DFT results

Crystal & Space group & System & Theory & Remark & Result \\
\hline
alpha-gallia & - & point defect Ge_Ga, defects of charge +1 at 1×10²⁰ cm⁻³, no scattering by free electrons or holes, mean over crystal directions & HSE06 (partly with r²SCAN force constants) + T-matrix and Boltzmann transport & the same calculation in r2SCAN missed its lab check on dopants that give free carriers; the defect's scattering is probably a little low & lattice thermal conductivity at 300 K (free paths limited by boundaries to 20 nm) 5.59 W/(m K); lattice thermal conductivity at 300 K (free paths limited by boundaries to 100 nm) 8.50 W/(m K); lattice thermal conductivity at 300 K (free paths limited by boundaries to 1000 nm) 12.3 W/(m K) \\
β-Si3N4 & P63/m & H on N's site, 2c (on the threefold axis) N site, neutral, H relaxed off the site, 1e20 defects/cm³ & PBEsol (partly with r²SCAN force constants) + T-matrix and Boltzmann transport & the same calculation in r2SCAN missed its lab check; this method makes the pure crystal's conductivity far too high; rough, as an atom is too loosely held to be harmonic & lattice thermal conductivity at 300 K (perpendicular to c) 46.5 W/(m K); lattice thermal conductivity at 300 K (along c) 95.4 W/(m K) \\
α-Al2O3 & R-3c & Sc on Al's site, neutral, 1e20 defects/cm³ & r²SCAN + T-matrix and Boltzmann transport & this method missed its lab check & lattice thermal conductivity at 300 K (perpendicular to c) 34.4 W/(m K); lattice thermal conductivity at 300 K (along c) 34.8 W/(m K) \\
wurtzite zinc(II) oxide & P6₃mc & point defect Zr_Zn, defects of charge +2 at 1×10²⁰ cm⁻³, no scattering by free electrons or holes, mean over crystal directions & PBEsol (partly with r²SCAN force constants) + T-matrix and Boltzmann transport & the same calculation in r2SCAN missed its lab check on dopants that give free carriers; the change in the bonds probably reaches beyond the atoms calculated & lattice thermal conductivity at 300 K (with only the defect's mass change) 44.1 W/(m K) \\
zincblende gallium(III) arsenide & F4̄3m & point defect Cuᵢ, +1 charge state, 1 × 10²⁰ defects per cm³, excluding phonon scattering by free carriers & r²SCAN + T-matrix and Boltzmann transport & this method missed its lab check on dopants that give free carriers; the defect's scattering is probably a little low; rough, as an atom is too loosely held to be harmonic & lattice thermal conductivity at 300 K (with only the defect's force-constant change, as if it had no mass) 30.1 W/(m K) \\
4H-silicon carbide & - & point defect Ga_C, 4H polytype, C(h) site, q = -1, no phonon-carrier scattering, defect concentration 1×10²⁰ cm⁻³, directionally averaged & HSE06 (partly with r²SCAN force constants) + T-matrix and Boltzmann transport & the same calculation in r2SCAN missed its lab check on dopants that give free carriers; the defect's scattering is probably a little low & lattice thermal conductivity at 300 K (free paths limited by boundaries to 20 nm) 24.3 W/(m K); lattice thermal conductivity at 300 K (free paths limited by boundaries to 100 nm) 49.9 W/(m K); lattice thermal conductivity at 300 K (free paths limited by boundaries to 1000 nm) 84.8 W/(m K) \\
c-boron nitride & - & point defect Si_N, charge state +2, 3 unpaired electrons, free-carrier scattering neglected, defect concentration 1 × 10²⁰ cm⁻³ & PBEsol (partly with r²SCAN force constants) + T-matrix and Boltzmann transport & the same calculation in r2SCAN missed its lab check on dopants that give free carriers; the defect's scattering is probably a little low; leaves out scattering by the defect's spin or reorientation; from a small supercell, whose images affect the defect strongly & lattice thermal conductivity at 300 K (with only the defect's force-constant change) 486 W/(m K) \\
ZB indium(III) phosphide & - & point defect F_P, charge state 0, off-center F resembling a vacancy-interstitial pair, defect density 1e20 cm⁻³ & r²SCAN + T-matrix and Boltzmann transport & this method missed its lab check; rough, as an atom is too loosely held to be harmonic & lattice thermal conductivity at 300 K (free paths limited by boundaries to 20 nm) 3.11 W/(m K); lattice thermal conductivity at 300 K (free paths limited by boundaries to 100 nm) 5.30 W/(m K); lattice thermal conductivity at 300 K (free paths limited by boundaries to 1000 nm) 8.12 W/(m K) \\
Ga1 In1 O4 Zn1 & R3m & substitutional Er impurity at the In site, ordered model, q = 0, defect density 1e20 cm⁻³, orientational average & r²SCAN + T-matrix and Boltzmann transport & this method missed its lab check; the real, disordered material conducts heat much less well & lattice thermal conductivity at 300 K (free paths limited by boundaries to 20 nm) 5.42 W/(m K); lattice thermal conductivity at 300 K (free paths limited by boundaries to 100 nm) 9.38 W/(m K); lattice thermal conductivity at 300 K (free paths limited by boundaries to 1000 nm) 15.5 W/(m K) \\
c-indium sesquioxide & - & point defect Ga_In, 1 × 10²⁰ cm⁻³ neutral defects on S₆ indium sites & PBEsol (partly with r²SCAN force constants) + T-matrix and Boltzmann transport & the same calculation in r2SCAN missed its lab check & lattice thermal conductivity at 300 K (free paths limited by boundaries to 20 nm) 3.54 W/(m K); lattice thermal conductivity at 300 K (free paths limited by boundaries to 100 nm) 5.93 W/(m K); lattice thermal conductivity at 300 K (free paths limited by boundaries to 1000 nm) 9.97 W/(m K) \\
monoclinic ZrO2 & P21/c & Mg on Zr's site, charge -2, no free-carrier scattering, averaged over directions & r²SCAN + T-matrix and Boltzmann transport & this method missed its lab check on dopants that give free carriers; the defect's scattering is probably a little low; the host's anharmonic force constants fit less well than usual & lattice thermal conductivity at 300 K (1e17 defects/cm³) 10.8 W/(m K); lattice thermal conductivity at 300 K (1e18 defects/cm³) 10.8 W/(m K); lattice thermal conductivity at 300 K (1e19 defects/cm³) 10.6 W/(m K); lattice thermal conductivity at 300 K (1e20 defects/cm³) 9.23 W/(m K); lattice thermal conductivity at 300 K (1e21 defects/cm³) 5.33 W/(m K) \\
wurtzite AlN & P63mc & Mo on Al's site, charge +1, 2 unpaired electrons, no free-carrier scattering, 1e20 defects/cm³ & r²SCAN + T-matrix and Boltzmann transport & this method missed its lab check on dopants that give free carriers; the defect's scattering is probably a little low; leaves out scattering by the defect's spin or reorientation & lattice thermal conductivity at 300 K (perpendicular to c) 135 W/(m K); lattice thermal conductivity at 300 K (along c) 132 W/(m K) \\
diamond cubic silicon & - & point defect I_Si, +1 charge state, 1 × 10²⁰ defects per cm³, excluding phonon scattering by free carriers & PBEsol (partly with r²SCAN force constants) + T-matrix and Boltzmann transport & the same calculation in r2SCAN missed its lab check on dopants that give free carriers; rough, as its electronic state depends on the k-points & lattice thermal conductivity at 300 K (with only the defect's mass change) 62.7 W/(m K); lattice thermal conductivity at 300 K (with only the defect's force-constant change) 61.2 W/(m K) \\
C (carbon) & Fd3̄m & point defect Liᵢ, -1 charge state, 1 × 10²⁰ defects per cm³, excluding phonon scattering by free carriers & r²SCAN + T-matrix and Boltzmann transport & this method missed its lab check on dopants that give free carriers & lattice thermal conductivity at 300 K (free paths limited by boundaries to 20 nm) 61.9 W/(m K); lattice thermal conductivity at 300 K (free paths limited by boundaries to 100 nm) 168 W/(m K); lattice thermal conductivity at 300 K (free paths limited by boundaries to 1000 nm) 386 W/(m K) \\
rutile germanium oxide & - & point defect As_Ge, defects of charge +1 at 1×10²⁰ cm⁻³, no scattering by free electrons or holes, mean over crystal directions & r²SCAN + T-matrix and Boltzmann transport & this method missed its lab check on dopants that give free carriers; the defect's scattering is probably a little low; the change in the bonds probably reaches beyond the atoms calculated & lattice thermal conductivity at 300 K (free paths limited by boundaries to 20 nm) 14.8 W/(m K); lattice thermal conductivity at 300 K (free paths limited by boundaries to 100 nm) 27.2 W/(m K); lattice thermal conductivity at 300 K (free paths limited by boundaries to 1000 nm) 42.0 W/(m K) \\
wurtzite gallium(III) nitride & P6₃mc & point defect B_Ga, neutral charge state, isotropic average & r²SCAN + T-matrix and Boltzmann transport & this method missed its lab check & lattice thermal conductivity at 300 K (1e17 defects/cm³) 240 W/(m K); lattice thermal conductivity at 300 K (1e18 defects/cm³) 238 W/(m K); lattice thermal conductivity at 300 K (1e19 defects/cm³) 221 W/(m K); lattice thermal conductivity at 300 K (1e20 defects/cm³) 154 W/(m K); lattice thermal conductivity at 300 K (1e21 defects/cm³) 66.0 W/(m K) \\
monoclinic hafnium dioxide & P2₁/c & point defect S_O, threefold-coordinated O site, neutral charge state, S relaxed off-site, directionally averaged & r²SCAN + T-matrix and Boltzmann transport & this method missed its lab check; the host's anharmonic force constants fit less well than usual & lattice thermal conductivity at 300 K (1e17 defects/cm³) 13.0 W/(m K); lattice thermal conductivity at 300 K (1e18 defects/cm³) 13.0 W/(m K); lattice thermal conductivity at 300 K (1e19 defects/cm³) 12.8 W/(m K); lattice thermal conductivity at 300 K (1e20 defects/cm³) 11.0 W/(m K); lattice thermal conductivity at 300 K (1e21 defects/cm³) 6.40 W/(m K) \\
MgO & Fm-3m & Y on Mg's site, charge +1, no free-carrier scattering, 1e20 defects/cm³ & HSE06 (partly with r²SCAN force constants) + T-matrix and Boltzmann transport & the same calculation in r2SCAN missed its lab check on dopants that give free carriers; the defect's scattering is probably a little low & lattice thermal conductivity at 300 K (with only the defect's force-constant change) 46.1 W/(m K) \\
zincblende aluminum arsenide & F4̄3m & arsenic monovacancy (V_As), defects of charge +1, ignoring scattering from mobile carriers & r²SCAN + T-matrix and Boltzmann transport & this method missed its lab check on dopants that give free carriers; the defect's scattering is probably a little low; a lower structure may have been missed; this charge state may not be the stable one; rough, as an atom is too loosely held to be harmonic & lattice thermal conductivity at 300 K (1e17 defects/cm³) 99.1 W/(m K); lattice thermal conductivity at 300 K (1e18 defects/cm³) 90.2 W/(m K); lattice thermal conductivity at 300 K (1e19 defects/cm³) 58.8 W/(m K); lattice thermal conductivity at 300 K (1e20 defects/cm³) 21.1 W/(m K); lattice thermal conductivity at 300 K (1e21 defects/cm³) 5.97 W/(m K) \\
diamond-cubic germanium & - & point defect Siᵢ, zero net charge & r²SCAN + T-matrix and Boltzmann transport & this method missed its lab check & lattice thermal conductivity at 300 K (1e17 defects/cm³) 60.2 W/(m K); lattice thermal conductivity at 300 K (1e18 defects/cm³) 59.0 W/(m K); lattice thermal conductivity at 300 K (1e19 defects/cm³) 51.0 W/(m K); lattice thermal conductivity at 300 K (1e20 defects/cm³) 29.9 W/(m K); lattice thermal conductivity at 300 K (1e21 defects/cm³) 11.2 W/(m K) \\